Computed values

Crystal  System  Functional  Remark  ΔBE(Hf 4f7/2) vs. the substrate peak [eV]
OH-terminated m-HfO2(001) (7.6 bridging OH nm⁻²)  Hf atom (in C11H24HfN3; bonded to 3 N and 5 C, and to O of the surface) of reacted HfCp(NMe2)3 (turned into C11H24HfN3 (with H from the slab, on Hf and O)), adsorbed at an areal density of 0.95/nm²  PBEsol ΔSCF on r2SCAN+rVV10 geometries  its lab check passed, but had no case like this; other products may be lower; less sure for a transition metal in a compound  0.42